Computed values

PBE0-D3(BJ) on r2SCAN+rVV10 geometries gives the reaction P-O + NH3 → P-NH2 + H-O of one molecule with one P-O bond in phosphosilicate glass (P/Si molar ratio 0.125, simulated as Si₃₂P₄O₇₄) (attack on P in one PO4 unit, breaking a representative 1.57 Å bond to the O that bridges 1 P and 1 Si at 134°) (remark: the glass is a bond-switching model; the highest of 2 saddles; the H passes by way of another atom; a higher saddle may lie on the way) a calculated electronic gap of the cell at k = 0 in the transition state (TS) of 6.74 eV.
PBE0-D3(BJ) on r2SCAN+rVV10 geometries gives the reaction Si-O + HCl → Si-Cl + H-O of one molecule with one Si-O bond in FSG (SiOF) with 7 at.% F (modeled as Si₃₆F₈O₆₈) (at one 1.59 Å bond picked as typical, with the attacked Si bonded to 1 F and 3 O, and the leaving O to 2 Si at an angle of 153° to the bond) (remark: the glass is a bond-switching model) a calculated supercell bandgap at the Γ point prior to insertion of the molecule of 8.41 eV and a calculated HOMO–LUMO gap of the reactant-complex cell at Γ of 7.79 eV.
PBE0-D3(BJ) on r2SCAN+rVV10 geometries predicts that the reaction Si-H + HBr → Si-Br + H2 of one molecule with one Si-H bond in amorphous hydrogenated silicon nitride (SiN:H) with 20 atomic percent hydrogen (simulation cell Si₄₄N₆₂H₂₆) (attack at Si with bonds of 1.48 Å to H and 1.74, 1.75 and 1.78 Å to N, leaving H attached to 1 Si, at one 1.48 Å bond selected for a low-energy TS) (remark: the glass is a bond-switching model) has a calculated supercell bandgap at the Γ point prior to insertion of the molecule of 5.20 eV, a calculated HOMO–LUMO gap of the reactant-complex cell at Γ of 5.19 eV, a calculated electronic gap of the cell at k = 0 in the transition state (TS) of 4.93 eV and a calculated product-state energy gap of the cell at the Gamma point of 5.26 eV.
PBE0-D3(BJ) on r2SCAN+rVV10 geometries gives the reaction Si-CH3 + H2S → Si-SH + CH4 of one molecule with one Si-CH3 bond in organosilicate glass (SiCOH) with CH3/Si = 2/3 (Si₂₇C₁₈O₄₅H₅₄ model) (attack at the Si of one SiO3C1 unit, 1.83 Å bond picked for low saddle-point energy, leaving C attached to 3 H and 1 Si at 111°, 111° and 111° to this bond) (remark: the glass is a bond-switching model) a calculated supercell bandgap at the Γ point prior to insertion of the molecule of 7.88 eV, a calculated HOMO–LUMO gap of the reactant-complex cell at Γ of 6.67 eV, a calculated electronic gap of the cell at k = 0 in the transition state (TS) of 5.86 eV and a calculated product-state energy gap of the cell at the Gamma point of 6.69 eV.
PBE0-D3(BJ) on r2SCAN+rVV10 geometries predicts that the reaction Si-N + HCl → Si-Cl + H-N of one molecule with one Si-N bond in a-SiCN:H (39 at.% H, Si₃₆N₂₂C₂₈H₅₄) (at one 1.77 Å bond picked for a low transition state, with the attacked Si bonded to 1 H, 1 N and 2 C, and the leaving N to 1 H and 2 Si at angles of 114° and 121° to the bond) (remark: the glass is a bond-switching model; the highest of 2 saddles; a higher saddle may lie on the way) has a calculated electronic gap of the cell at k = 0 in the transition state (TS) of 5.62 eV.
PBE0-D3(BJ) on r2SCAN+rVV10 geometries predicts that the reaction Si-N + NH3 → Si-NH2 + H-N of one molecule with one Si-N bond in Hf₂Si₂O₅N₂ (amorphous) (at one 1.78 Å bond picked for a low transition state and for a low product, with the attacked Si bonded to 3 O and 1 N, and the leaving N to 3 Si at angles of 116° and 120° to the bond) (remark: a learned potential made the glass) has a calculated supercell bandgap at the Γ point prior to insertion of the molecule of 4.96 eV, a calculated HOMO–LUMO gap of the reactant-complex cell at Γ of 4.99 eV, a calculated electronic gap of the cell at k = 0 in the transition state (TS) of 4.97 eV and a calculated product-state energy gap of the cell at the Gamma point of 5.07 eV.
PBE0-D3(BJ) on r2SCAN+rVV10 geometries gives the reaction Si-O + HF → Si-F + H-O of one molecule with one Si-O bond in Al₂SiO₅ (amorphous) (single reaction site chosen for low E_product, 1.61 Å bond, first shell of attacked Si: 4 O, of leaving O: 1 Si and 1 Al, θ(Si–O–Al) = 155°) (remark: a learned potential made the glass) a calculated supercell bandgap at the Γ point prior to insertion of the molecule of 6.47 eV.
r2SCAN+rVV10 predicts that the reaction Si-O + NH3 → Si-NH2 + H-O of one molecule with one Si-O bond in Si₂N₂O (amorphous) (attack on Si bonded to 1 O and 3 N, cleaving one typical 1.64 Å bond to O that bridges 2 Si at 114°) (remark: a learned potential made the glass; the attacked bond doesn't fully break) has a calculated electronic gap of the cell at k = 0 in the transition state (TS) of 3.26 eV and a calculated product-state energy gap of the cell at the Gamma point of 3.27 eV.